Cs$_4$Sn$_5$ intermetallic in I4mm; r2SCAN meta-GGA; computed band gap: 0.00 eV
rubidium cadmium bromide in Pnma; r2SCAN+rVV10; ρ: 4.73 g/cm³; energy above the lowest-energy combination of other phases: -24 meV atom⁻¹; cohesive energy E$_c$: 2.78 eV/atom [expt.: density = 4.68 g/cm³ (NH4CdCl3 type)]
NiH in Fm-3m; the RPA on formation and cohesion (on PBE's orbitals); random-phase-approximation (RPA) formation energy: 0.06 eV/atom; E$_{coh}$ (RPA): 3.09 eV/atom [expt.: formation enthalpy = -4.4 kJ/mol]
RbCdF3 in I4/mcm; r2SCAN+rVV10; net magnetization: 0.00 μB/atom
pseudobrookite ferric titanate; GGA-PBE; maximum on-site magnetic moment: 3.48 μ_B; J$_s$: 0.00 T; energy of the lowest non-ferromagnetic order relative to the ferromagnetic state: -311 meV per magnetic atom
sodium dimolybdate in P$\bar{3}$1m; GGA-PBE; ρ: 2.71 g/cm³; energy above the lowest-energy combination of other phases: -32 meV atom⁻¹; cohesive energy E$_c$: 5.40 eV/atom [expt.: Na2Mo2O7 (orthorhombic, Cmce): density = 3.53 g/cm³]
NaBi$_3$O$_4$(IO$_3$)$_2$ in P1; GGA-PBE; ρ: 6.24 g/cm³; energy above the lowest-energy combination of other phases: 28 meV atom⁻¹; cohesive energy E$_c$: 3.55 eV/atom
Fe2GeO5 in Cc; r2SCAN+U; V/N: 10.2 Å³ per atom
thallium strontium bromide (TlSrBr$_3$) in Pnma; r2SCAN meta-GGA; V/N: 36.8 Å³ per atom
cerium aluminum carbide (CeAl$_3$C$_3$) in P6$_3$/mmc; r2SCAN meta-GGA; ρ: 4.75 g/cm³; energy above the lowest-energy combination of other phases: -15 meV atom⁻¹; cohesive energy E$_c$: 5.72 eV/atom; DOS at the Fermi level: 0.17 per eV per atom
sodium calcium zinc germanide (NaCaZn$_2$Ge$_2$) in P$\bar{3}$m1; r2SCAN meta-GGA; V/N: 20.5 Å³ per atom
Li4Pd3O8 in R-3m; r2SCAN meta-GGA; ρ: 5.45 g/cm³; energy above the lowest-energy combination of other phases: 135 meV atom⁻¹; cohesive energy E$_c$: 3.87 eV/atom
Co$_2$NiGa martensite; r2SCAN meta-GGA; ρ: 8.93 g/cm³; energy above the lowest-energy combination of other phases: 93 meV atom⁻¹; DOS at the Fermi level: 0.73 per eV per atom
lead mercury chloride (Pb$_2$HgCl$_6$) in P$\bar{6}$; r2SCAN+rVV10; computed band gap: 2.33 eV
sodium holmium oxide (NaHoO$_2$) in R$\bar{3}$m; optB86b-vdW; V/N: 13.6 Å³ per atom
MnSbF$_8$ in C2/m; r2SCAN+U+rVV10; ρ: 4.42 g/cm³
magnesium zinc phosphide (MgZn$_2$P$_2$) in R3m; r2SCAN meta-GGA; ρ: 3.74 g/cm³; energy above the lowest-energy combination of other phases: 28 meV atom⁻¹; cohesive energy E$_c$: 2.74 eV/atom
zinc perrhenate in P$\bar{3}$m1; optB86b-vdW; ρ: 5.35 g/cm³; energy above the lowest-energy combination of other phases: -77 meV atom⁻¹ [expt.: ZnRe2O8 (phase not stated): density = 5.46 g/cm³]
Li3V5O8 in P1; r2SCAN+U; maximum on-site magnetic moment: 1.95 μ_B; J$_s$: 0.16 T; energy of the lowest non-ferromagnetic order relative to the ferromagnetic state: -141 meV per magnetic atom
Ni$_3$In$_3$Ga$_4$ intermetallic in Im$\bar{3}$m; r2SCAN meta-GGA; net magnetization: 0.00 μB/atom
rubidium copper molybdenum sulfide (RbCuMoS$_4$) in I$\bar{4}$; r2SCAN meta-GGA; computed smallest direct gap: 1.78 eV
Na5Fe3O8 in P43212; r2SCAN+U; computed smallest direct gap: 0.71 eV
Hg$_3$O$_2$Cl$_2$ in I2$_1$3; r2SCAN+rVV10; ρ: 7.35 g/cm³; energy above the lowest-energy combination of other phases: 111 meV atom⁻¹; cohesive energy E$_c$: 2.04 eV/atom [expt.: Hg3O2Cl2 (black monoclinic, P21/c): density = 8.53 g/cm³]
SrEuCu4O4 in I-4m2; r2SCAN meta-GGA; shear modulus of elasticity: 29 GPa; Young's modulus E: 77 GPa